crystal  symmetry  theory  calculated bandgap energy [eV]
Y4Ge2Br3Cl  Cm  r²SCAN  0.30
Mg2CdZn3Se6  P3m1  r2SCAN0  3.32
GeSiO4  Pmmm  revTPSS  3.36
tetragonal Au2O5Sc2Se2Sr3  I4/mmm  r2SCAN+D3(BJ)  0.89